With optB86b-vdW on r2SCAN geometries, we obtain for vacancy-assisted In migration in TiTaN<sub>2</sub> in I4<sub>1</sub>/amd (ordered compound, not a random alloy, X_N–V_N pair (X = migrating atom)) (remark: not checked against measurements; activation energies built on it missed their lab check) a migration barrier E<sub>m</sub> (∥ [010]) of 2.32 eV, an upper bound on the migration barrier for three-dimensional diffusion of 2.40 eV and a highest saddle-point energy for solute jumps, relative to the most stable solute–vacancy pair of 1.19 eV. Calculations on an In atom (bonded to 5 O; 3.52 Å from the defect) at interstitial H (charge -1; as a hydroxyl; nearest metals Zn at 2.5 Å, Zn at 2.6 Å, Zn at 2.7 Å, Zn at 2.8 Å and Zn at 2.9 Å) in amorphous In-Zn oxide (In:Zn = 1:2) with LAK on r2SCAN geometries (remark: such values missed their lab check, which had only other elements; a learned potential made the glass; it may ionize in a larger cell; metals trap two of the electrons, and in HSE06 such forms are almost never as stable as charge +1; includes a lasting rearrangement of the glass) yield a ¹¹⁵In NMR quadrupolar coupling parameter C_Q of 166 MHz. With rev-vdW-DF2//r2SCAN+rVV10, we obtain for the reaction HF(g) → F(surface) + 1/2 H2(g) on initially clean Au(100) after adsorption of 0.7 F atoms per nm² (1.34 nm² supercell) (remark: r2SCAN+rVV10 missed its lab check) a mean ΔE<sub>rxn</sub> from zero up to this coverage of 0.73 eV. Calculations on B2(a) → 2 B(a), CoSi(100), Co/Si termination with harmonic transition-state theory on rev-vdW-DF2 (remark: this method missed its lab check on barriers; the surface itself rearranges; the saddle has no imaginary mode on a rigid slab) yield a log10 k<sub>fwd</sub> (s⁻¹) at 200 °C of -6.3, a log10 k<sub>fwd</sub> (s⁻¹) at 300 °C of -2.9 and a log10 k<sub>fwd</sub> (s⁻¹) at 400 °C of -0.4.